Computed values

| Crystal | Symmetry | System | Method | Remark | net magnetic moment of the simulation cell (spin only) [Bohr magnetons] |
|---|---|---|---|---|---|
| monoclinic AlGa6Sb7 | Cm | neutral antisite antimony on the gallium sublattice (site 4 of 6), calculated in a cell of 42 atoms | HSE06 | doubtful | 0.000 |